Calculated properties

InGaAsSb [Pmm2] (+1.5% biaxial strain in the (010) plane) was studied in PET-OMat-S (machine-learned potential), where its strain energy equals 3.768 meV per atom and its mean in-plane stress σ∥ (positive = tensile) equals 1.333 GPa.

Within PET-OMat-S+D3(BJ) (machine-learned potential), Ga4AlPAs4 [Cm] (+2.25% biaxial strain in the (001) plane) is found to have a strain energy of 9.035 meV per atom and a mean in-plane stress σ∥ (positive = tensile) of 2.792 GPa.

Within PET-OMAD-S (machine-learned potential), TiSi2TaC4 [P3m1] (-1.6% biaxial strain in the (11-20) plane) is found to have a strain energy of 7.133 meV per atom and a mean in-plane stress σ∥ (positive = tensile) of -6.026 GPa.

rhombohedral Zn2MgO3 [R3] (ε_biax = +2.4% in the (0001) plane, all other strains zero) was studied in rigid-ion Morse (force field), where its strain energy equals 12.98 meV per atom and its mean in-plane stress σ∥ (positive = tensile) equals 6.944 GPa.